First-principles data

[r2SCAN] LBO (space group #1): computed band-gap energy = 7.29 eV [experiment: LiB3O5 (Pna21): band gap = 7.78 eV (298 K, direct)]